Simulation summary

Formula & Symmetry & System & Theory & Density of states within about 0.2 eV of the Fermi energy [states/eV per atom] \\
\hline
GaAu(11$\bar{2}$0) slab & P6$_3$/mmc, #194 & 5.8 Å slab & PBEsol & 0.477 \\